DFT results

1. Rh2MnS4 [Fd-3m, No. 227]: DFT (r2SCAN) net moment 0.00 μB/atom
2. Bi2FeO6 [Pnnm, No. 58], P = 20 GPa: DFT (PBEsol) net moment 0.06 μB/atom